Calculated properties

Formula & Case & Functional & Remark & BE(O 1s) relative to E_vac of the surface prior to adsorption (single-line experimental calibration) [eV] & ΔEB(O 1s) relative to the substrate line [eV] \\
\hline
hydroxylated m-HfO₂(1̄11) with terminal and bridging OH coverages of 2.3 and 2.3 nm⁻² & surface O atom (bonded to 2 Hf; 0.7 Å below the adsorbate-free surface's top heavy atom) beside the adsorbed product of the step O-H* + O-MoO2Cl* → (O)2MoO2* + HCl (earlier: MoO2Cl2 binds at O-H and loses Cl as HCl), areal coverage of 0.76 per square nanometer & PBEsol ΔSCF on r2SCAN+rVV10 geometries & its lab check passed, but had no case like this; the product may have lower forms & 534.40 & -0.95 \\
bare α-quartz SiO₂(0001) surface closed by Si–O–Si bridges & surface O atom (bonded to 2 Si, and to Al of the adsorbate; 0.1 Å above the adsorbate-free surface's top heavy atom) beside intact adsorbed AlMe2(OiPr), areal coverage of 0.70 per square nanometer & HSE06 ΔSCF on r2SCAN+rVV10 geometries & its lab check passed, but had no case like this & 539.01 & 0.71 \\
hydroxylated alpha-phase Al₂O₃ (0001) with 15.3 × 10¹⁴ bridging OH groups per cm² & O atom (in C4H10AlO4; bonded to O and Al) of the adsorbed product of the step O-AlMe(OiPr)* + O3 → O-Al(OiPr)(OOOMe)* (earlier: AlMe2(OiPr) monomer binds at O-H and loses Me as CH4), areal coverage of 0.73 per square nanometer & HSE06 ΔSCF on r2SCAN+rVV10 geometries & its lab check passed, but had no case like this; the product may have lower forms & 536.34 & 2.19 \\